Calculated properties

Formula	Space group	System	Functional	Result
MnP-type iron monophosphide	-	under biaxial strain of +3% in the (001) plane	PET-OMat-S (machine-learned potential)	energy relative to the unstrained cell 22.72 meV/atom; mean in-plane stress, positive in tension 9.998 GPa
In2PAs	Cm	+2% uniaxial strain along [100]	MACE-MPA-0 (machine-learned potential)	energy relative to the unstrained cell 2.405 meV/atom; uniaxial stress, positive in tension 1.360 GPa
BST50	Fm3̄m	+1.5% biaxial strain parallel to (001), zero out-of-plane strain	DFT-PBEsol	energy relative to the unstrained cell 6.964 meV/atom; mean in-plane stress, positive in tension 6.031 GPa
Ba2HfZrO6	P4/mmm	-1.5% uniaxial strain along [110], other dimensions held	DFT-PBEsol	energy relative to the unstrained cell 3.408 meV/atom; uniaxial stress, positive in tension -4.709 GPa